Computed values

Compound; Symmetry; Case; Theory; Remark; Result
grain boundary diffusion of O along the Σ7 (321)[-111] symmetric tilt boundary in fcc Cu; -; -; RPBE; the same calculation in r2SCAN missed its lab check; "substitutional O energy relative to the most stable O site there 0.10 eV; energy of O in the interstitial position above its ground-state configuration there 0.00 eV"
hafnon (HfSiO4); -; F-Y pair (FO–YHf), charge 0, atom: Y with 7 O at 2.15 to 2.39 Å and 1 F at 2.32 Å, part of the defect; r2SCAN meta-GGA; -; net Bader charge on Y in the ground state 2.29 e
rearranged form of amorphous HfO2 with F, then modified (O replaced by 2 F: 1.7 per nm²); -; recoil ejection of HfF from the surface, HfF kicked collectively along the outward normal, 5 Hf–O + 2 Hf–F bonds to the surface, Hf depth 3.35 Å below the top atom, cell area 1.19 nm², 0 K; r2SCAN molecular dynamics; "not checked against measurements; it probably comes clear as an ion, and the cost of making it neutral is counted; may be off, as the trajectory didn't conserve energy well; it probably has to squeeze past another atom; a learned potential made the glass; the threshold for a recoil of one of its atoms alone could be quite different"; threshold recoil energy at which the Hf leaves as HfF3O 18.4 eV
an adlayer of atomic C on Al-terminated D023-ZrAl3(110); -; 1.47 nm² cell; r2SCAN+rVV10//rev-vdW-DF2; "not checked against measurements; the surface itself rearranges; at best metastable in rev-vdW-DF2; lies above a mixture of thinner and denser layers in rev-vdW-DF2; may be far too high, as forms that rebuild the surface were set aside"; average formation energy per adsorbate at a coverage of 8.2 nm⁻², relative to gas-phase CH4 and H2 2.09 eV
product-side complex on the gas-phase ligand-exchange pathway from IrCl3 + Al(C2H5)3 to Ir(C2H5)Cl2 + Al(C2H5)2Cl; -; multiplicity = 3; ωB97X-D3(BJ); -; "Ir–Cl distance (bond broken in the reaction) 2.45 angstrom; MBO(Ir–Cl) for the bond broken during the reaction 0.45; Al–C distance (bond broken in the reaction) 4.91 angstrom; MBO(Al–C) for the bond broken during the reaction 0.00; d(Ir–C) for the bond formed by the reaction 2.03 angstrom; Mayer bond index of the Ir-C bond that the reaction creates 1.00"
CoCp(CO)2 adsorbed on bare rutile TiO2(110); -; coverage 0.87 per nm², intact; RPBE-D3//r2SCAN+rVV10; "not checked against measurements; depends on the slab's thickness"; E_ad (negative values indicate attraction to the surface) -0.90 eV
substrate-free ZrO2 film 6 cation layers thick, cut parallel to the (001) plane of the monoclinic P21/c crystal; -; dopants in the second cation layer: 2 Ga for Zr and 1 O vacancy in a bare 2×1 cell of 54 Å²; LDA on r2SCAN+rVV10 geometries; "the same calculation in r2SCAN+rVV10 missed its lab check; the doped film is only metastable; the doped film is only metastable with the dopants in the middle"; E(Ga at site) − E(Ga at mid-film), negative if favorable -0.229 eV per Ga
Zn-doped Si3Ge (P-4m2, 6.25% of Ge sites substituted, 7.5×10²⁰ cm⁻³); -; ordered alloy, neutral dopants in a periodic supercell, undoped r2SCAN lattice parameters, without SOC; TASK on r2SCAN geometries; the same calculation in HSE06 missed its lab check; "computed Δ(E_C − E_V) of the pristine host with the same density p of jellium-compensated holes 0.034 eV; m*_opt (undoped host + jellium, same hole concentration) 0.346 m_0; unscreened plasma energy E_p of the host crystal with the same hole density compensated by jellium instead of dopant ions 2.45 eV"
*AlClF → *AlF + *Cl on the Al/Ru-terminated RuAl(110) facet; -; -; r2SCAN+rVV10//rev-vdW-DF2; "the same calculation in rev-vdW-DF2 missed its lab check; the slab's lower magnetic state isn't used"; reaction barrier measured from the adsorbed reactant 0.11 eV
indium gallium zinc oxide (InGaZnO4); P2/m; Ga-O pair (Ga_Zn–O_i), ordered-cation model, N↑ − N↓ equivalent to 1 μB at q = 0 and 0 μB at q = -1; r2SCAN meta-GGA; one charge is never the lowest (negative U); "configuration-coordinate difference ΔQ between the q = 0 and q = -1 equilibrium geometries 4.31 amu^½ Å; peak atomic displacement for the 0/-1 charge-state pair 0.39 angstrom"
tetragonal GeO2; -; vanadium on the Ge site, charge -1, spin 1, about D2h symmetry, nucleus: O with 3 Ge at 1.87 to 1.92 Å, 3.94 Å from the atom with the most spin, mean of 8 alike; HSE06 hybrid DFT; -; "isotropic part of the ¹⁷O hyperfine tensor -0.49 MHz; anisotropic part b of the ¹⁷O hyperfine interaction (A∥ = a_iso + 2b) -0.18 MHz; oxygen-17 quadrupole coupling constant (QCC) 7.97 MHz; asymmetry parameter η 0.05; atomic spin population (Voronoi partitioning) 0.001 electrons"
reaction of the SnO2 model cluster Sn(OH)3-OSn(OH)3 with two molecules of HF in water that breaks the Sn–O bond; -; with 3 extra waters treated explicitly, 1 mol L⁻¹ preassembled etchant, metal first coordinates the incoming group; r2SCAN-D4/SMD//B3LYP-D4; "this method missed its lab check; includes the metal's uptake of water; the metal may hold too few waters; forms with a further bridge, which can be much lower, were left out"; free energy of the second transition state (Sn–F bond formation and hydrogen transfer) with respect to the isolated reactants at 25 °C -110.0 kJ mol⁻¹
monoclinic ZrO2; P21/c; Nb on Zr's site next to interstitial H, charge +1, C1 symmetry, atom: the defect's H, with 1 O and 1 Nb as neighbours; r2SCAN meta-GGA; -; "highest single-atom vibrational wavenumber with all other atoms frozen 3379 cm^-1; ν̃_E (intermediate-stiffness axis, all other atoms fixed) 923 cm^-1; Einstein wavenumber along the softest principal axis (all other atoms fixed) 751 cm^-1"
α-cristobalite SiO2(101) with 4.9 single silanols per nm²; -; "reaction O-Mn(iPr-amd)* + H2 → O-MnH* + HiPr-amd (co-reactant's ligand exchange; following O-H* + Mn(iPr-amd)2 → O-Mn(iPr-amd)* + HiPr-amd; the grafted Mn is bonded to one O and one OH of the surface; iPr-amd = N,N'-diisopropylacetamidinato), 1.63 nm² cell"; r2SCAN+rVV10; -; "d(H–N) at the TS (bond formed) 1.37 angstrom; d(Mn–H) at the TS (bond formed) 1.85 angstrom; transition-state interatomic distance of the H–H bond broken in the reaction 1.01 angstrom; TS bond length of the shorter of the two Mn–N bonds that are cleaved 2.05 angstrom; TS bond length of the longer of the two Mn–N bonds that are cleaved 2.33 angstrom; ν_i(TS), lower bound 1072 cm^-1"
otherwise H-covered Ge(001)-2×1; -; "reaction SnH3* + H* → SnH2* + H2(g) (elimination from an adsorbed fragment; the group's H leaves with the other site's H) at the two atoms of one dimer (Ge-SnH3 and Ge-H), 2.56 nm² cell"; RPBE//r2SCAN+rVV10; "not checked against measurements; the path's product lies well above the lowest"; ΔE‡_rev (adsorbed products) 0.08 eV
ZrO2:Ho (12.5 cat%) in the monoclinic P21/c phase with compensating V_O on 3.12% of sites; -; zero stress, one Zr28Ho4O62 special quasirandom structure (SQS); r2SCAN+rVV10; not checked against measurements; "pseudocubic short-axis length 5.177 angstrom; median of the three pseudocubic lattice parameters 5.238 angstrom; longest pseudocubic lattice parameter 5.328 angstrom"
amorphous phase of MgAl2O4; -; one Ne atom, guest stationary in the most stable position of one cell, its centre 2.33 Å from the nearest atom of the empty glass, nearest guest–host pair Ne–O at 2.49 Å; r2SCAN+rVV10; a learned potential made the glass; "Bader charge on Ne -0.06 e; maximum atomic displacement of the glass 0.19 angstrom; glass strain energy 0.09 eV"
gaseous AsH(NEt2)2⁻; -; doublet, anion of: bis(diethylamino)arsine; ωB97X-D3(BJ); the ion is at best metastable; ZPE correction 7.710 eV
rutile SnO2; P42/mnm; Fe on Sn's site, charge -1, 5 unpaired electrons, no free-carrier scattering, 1e20 defects/cm³, averaged over directions; r2SCAN + T-matrix and Boltzmann transport; "this method missed its lab check on dopants that give free carriers; the defect's scattering is probably a little low; leaves out scattering by the defect's spin or reorientation"; "κ_L at 200 K 69.9 W/m·K; κ_L at 400 K 31.1 W/m·K; κ_L at 600 K 19.9 W/m·K"
N-decorated O vacancy near the interface of amorphous Al2O3 on amorphous InGaZnO4; -; in the amorphous Al2O3, 0.6 Å away from interface 1; HSE06 hybrid DFT; "one site in one model; a lower structure may be missing; the passivant doesn't stay bonded at the defect; includes a wider rearrangement of the stack; an unsure charge correction; its depth differs with its charge; not checked against measurements"; "dissociation energy for release of a free N atom, E_F = E_VBM of a-InGaZnO4 7.53 eV; binding energy of N relative to a free N atom (positive if bound), Fermi level at midgap of amorphous InGaZnO4 3.60 eV"
3-atom Sb cluster on TiN(111) capped by 1 ML O occupying the N sites of the following layer; -; most stable cluster geometry obtained, surface reaction not included; RPBE; "the same calculation in r2SCAN+rVV10 missed its lab check; an idealized termination"; "energy released per atom when isolated adatoms aggregate into the cluster (positive if exothermic) 1.58 eV; energy to remove one atom from the cluster as an isolated adatom 2.71 eV; average binding energy per atom of the supported cluster, free-atom reference (positive = bound) 1.81 eV"
C; Fd-3m; substitutional Nb (NbC), charge 0, spin 1/2, about D2d symmetry, nucleus: Nb with 12 C at 1.89 to 2.59 Å, part of the defect and with the most spin; HSE06 hybrid DFT; -; "atomic spin population (Voronoi partitioning) 0.674 electrons; PAW-sphere s spin population of the atom 0.008 electrons; net p-electron spin within the atom's projector augmented-wave sphere 0.002 electrons; atomic d spin population ρ_d (PAW sphere) 0.714 electrons"
reactant complex of the gas-phase ligand exchange Pt(CH3)3Cp + AlCl3 → Pt(CH3)3Cl + AlCpCl2; -; singlet state; ωB97X-D3(BJ); -; "ΔS(298 K, 1 bar) relative to separated reactants -178.4 J/(mol K); Hirshfeld charge of the first reactant fragment 0.35 e"
Pt; Fm-3m; Y substituting for Pt at the unstable stacking fault for 1/6[11-2] slip on (111); r2SCAN meta-GGA; -; "Bader charge on Y at the site closest to the fault plane 1.76 e; d_min(Y–X) at the site nearest the fault plane, X = any neighboring atom 2.815 angstrom; net atomic charge of Y from Bader analysis, far from the fault 1.75 e; nearest-neighbor distance of Y far from the fault 2.814 angstrom; relaxation volume Ω_rel in the bulk-like region distant from the fault 7.5 Å³"
a-In–Ga–Zn–O with cation ratio In:Ga:Zn = 2:1:2; -; "Zn atom (bonded to 3 O; to 4 O without the defect; 2.49 Å from the defect) at an O vacancy with one H 2.2 Å away (charge -1; as H on metal; the missing O was bonded to 1 In and 3 Zn; the metals nearest to the vacant site are Zn at 1.5 Å, In at 1.9 Å, Zn at 2.4 Å, Zn at 2.5 Å and Zn at 3.7 Å)"; r2SCAN meta-GGA; "not checked against measurements; a learned potential made the glass; metals trap two of the electrons, and in HSE06 such forms are almost never as stable as charge +1; without the cell's charged background, about 0.2 eV higher per unit of positive charge; with the core hole its sign may differ"; "Zn 1s XPS binding energy shift (initial-state approximation) referenced to the mean of all Zn sites in the defect-free film 0.92 eV; initial-state ΔBE(Zn 1s) vs. the same atom without the defect 0.60 eV"
amorphous InZnO_x (In/Zn = 1/2); -; "O atom (bonded to 3 In and 1 Zn; 3.40 Å from the defect) at an O vacancy with two H 4.3 Å away (charge 0; as two H on metals; the missing O was bonded to 4 In; the metals nearest to the vacant site are In at 2.2 Å, In at 2.7 Å, In at 2.7 Å, In at 2.9 Å and Zn at 3.0 Å)"; HSE06 on r2SCAN geometries; "such values missed their lab check; a learned potential made the glass; includes a lasting rearrangement of the glass"; NQCC C_Q for ¹⁷O 2.36 MHz
W(110) (clean surface); -; "C atom (in C8H13Pt; bonded to H, 2 C and Pt) of reacted Pt(MeCp)Me3 (split into C8H13Pt (on W) and CH3 (on W)), surface coverage 0.88 nm⁻²"; r2SCAN ΔSCF on r2SCAN+rVV10 geometries; "not checked against measurements; other products may be lower"; "core-level C 1s binding-energy shift (relative to C bonded to H, 2 C and Pt in gaseous Pt(MeCp)Me3, C-C 1.43 Å, C-Pt 2.33 Å, after adding the adsorbate-free surface's work function) -0.70 eV; initial-state part of the C 1s shift (relative to C bonded to H, 2 C and Pt in gaseous Pt(MeCp)Me3, C-C 1.43 Å, C-Pt 2.33 Å, after adding the adsorbate-free surface's work function) 1.46 eV; final-state (screening) part of the C 1s shift (relative to C bonded to H, 2 C and Pt in gaseous Pt(MeCp)Me3, C-C 1.43 Å, C-Pt 2.33 Å, after adding the adsorbate-free surface's work function) -2.16 eV"
rupture of the Si-O bond between SiF3 and OAl(OH)3 in the monoanionic Al silicate cluster by the HF2⁻ anion in water; -; 3 additional explicit water molecules, 1 M etchant, associative mechanism; ωB97M-V/SMD//B3LYP-D4; "this method missed its lab check; continuum solvation is poor at so high a charge; another path, with a much lower barrier, may be taken instead; the metal has fewer neighbors than in many solids, so may react far more easily than its film; the metal may hold too few waters; forms with a further bridge, which can be much lower, were left out"; "ΔG‡ at 25 °C (maximum rise in G from the reactants or any prior minimum) 35.3 kJ mol⁻¹; log10 of the per-bond transition state theory rate in s⁻¹ at 25 °C in 1 M etchant 6.6"
4H-SiC; -; Nb on the Si site (NbSi), ground-state configuration in each charge state; r2SCAN meta-GGA; not checked against measurements; "ε(-1/0) − E_v 2.39 eV; d(E_T − E_V)/dp, 0/-1 level 7 meV/GPa; ∂(E_CBM − ε(0/-1))/∂P -5 meV/GPa"
titanium silicide (TiSi); Pnma; Pt diffusing by the vacancy mechanism, replacing silicon, paired with a silicon vacancy, with b < c < a; r2SCAN meta-GGA; -; "Bader charge on Pt in the most stable configuration -2.32 e; magnetic moment of the platinum atom in the minimum-energy configuration 0.01 μB; relaxation volume in the lowest-energy state 3.2 Å³; shortest Pt-Si distance in the lowest-energy state 2.41 angstrom; shortest Pt-Ti distance in the lowest-energy state 2.53 angstrom"
amorphous In-Ga-Zn oxide (In:Ga:Zn = 1:1:2); -; "O atom (neighbours Ga at 1.85 Å (which has 4 O), Zn at 1.90 Å (4 O), Ga at 1.93 Å (3 O); 3.07 Å from the defect) at an O vacancy (charge 0; the missing O was bonded to 1 Ga and 2 Zn; nearest metals Zn at 1.6 Å, Ga at 1.6 Å, Zn at 2.1 Å, Zn at 3.3 Å and Ga at 3.3 Å)"; r2SCAN ΔSCF; "not checked against measurements; a learned potential made the glass; includes a lasting rearrangement of the glass"; O 1s core-level shift (CLS) from the mean O binding energy in the pristine film -0.02 eV
a-In–Ga–Zn–O with cation ratio In:Ga:Zn = 3:2:1; -; "In atom (bonded to 6 O; to 5 O without the defect; 3.72 Å from the defect) at an O vacancy holding one H (charge -1; as H on metal; the missing O was bonded to 1 In, 2 Ga and 1 Zn; nearest metals Ga at 1.8 Å, In at 1.9 Å, Ga at 2.3 Å, Zn at 2.3 Å and Ga at 3.5 Å)"; r2SCAN meta-GGA; "such values missed their lab check, which had only other elements; a learned potential made the glass; metals trap two of the electrons, and in HSE06 such forms are almost never as stable as charge +1"; "C_Q (e²qQ/h) of ¹¹⁵In 314 MHz; electric field gradient asymmetry parameter 0.84"